AlBr3 (R-3) by HSE06+D3 => calculated smallest direct band-gap energy E_g,dir 5.17 eV, ρ_calc 4.26 g/cm³, decomposition energy (negative if stable) -353 meV atom⁻¹ [measured: AlBr3 (monoclinic, P21/c): density = 3.2 g/cm³ (298 K)]
monoclinic CaS2C2N2 (No. 15) by HSE06 => calculated smallest direct band-gap energy E_g,dir 4.81 eV, ρ_calc 2.09 g/cm³, decomposition energy (negative if stable) 257 meV atom⁻¹
monoclinic Ca2TlSbTe4 (No. 11) by HSE06 => calculated smallest direct band-gap energy E_g,dir 0.96 eV
trigonal CaBAsO5 (No. 144) by HSE06 => calculated smallest direct band-gap energy E_g,dir 5.78 eV
tetragonal Y2CaH4O2 (No. 139) by HSE06 => calculated smallest direct band-gap energy E_g,dir 3.15 eV
monoclinic MoVKO6 (No. 8) by HSE06 => calculated smallest direct band-gap energy E_g,dir 4.35 eV
CdZnO2 (I-42d) by HSE06 => calculated smallest direct band-gap energy E_g,dir 1.47 eV, ρ_calc 6.25 g/cm³, decomposition energy (negative if stable) 30 meV atom⁻¹
rhombohedral PbCO3 (No. 160) by HSE06 => calculated smallest direct band-gap energy E_g,dir 4.95 eV [measured: PbCO3 (Pnma): band gap = 4.4 eV]
Hg2WTe2O8 (C2/c) by HSE06 => calculated smallest direct band-gap energy E_g,dir 4.64 eV, bandgap calculated with spin–orbit coupling (SOC) 4.62 eV, ρ_calc 5.00 g/cm³, decomposition energy (negative if stable) 23 meV atom⁻¹
cubic BaI2 (No. 225) by HSE06 => calculated smallest direct band-gap energy E_g,dir 4.48 eV
orthorhombic Ti2CaSrO6 (No. 31) by HSE06 => calculated smallest direct band-gap energy E_g,dir 3.83 eV
monoclinic Cd3MgLiP3 (No. 8) by r2SCANh => calculated smallest direct band-gap energy E_g,dir 1.38 eV, ρ_calc 4.51 g/cm³
orthorhombic MnLi2F4 (No. 65) by r2SCAN+U => calculated smallest direct band-gap energy E_g,dir 3.93 eV
monoclinic WNSCl (No. 5) by HSE06 => calculated smallest direct band-gap energy E_g,dir 0.45 eV
rhombohedral Pd2KSe3 (No. 166) by HSE06 => calculated smallest direct band-gap energy E_g,dir 1.20 eV
tetragonal HfRb4S4 (No. 121) by HSE06 => calculated smallest direct band-gap energy E_g,dir 3.45 eV